First-principles data

1. alpha-Al2O3 [R-3c], C on O's site next to F on O's site, charge 0, spin 1/2, about C1 symmetry, nucleus: Al with 4 O at 1.79 to 1.98 Å and 1 C at 1.93 Å, 1.93 Å from the atom with the most spin: DD-PBE0 on HSE06 geometries e²qQ/h of ²⁷Al -14.3 MHz, spin density integrated over the atom's Voronoi cell 0.021 electrons
2. wurtzite aluminum nitride [P63mc, hexagonal], Y at the Al position complexed with Mg at the Al position, charge +1, spin 1, about C1 symmetry, nucleus: Al with 4 N at 1.85 to 1.91 Å, 1.91 Å from the atom with the most spin: r2SCAN on HSE06 geometries e²qQ/h of ²⁷Al 6.14 MHz, spin density integrated over the atom's Voronoi cell -0.004 electrons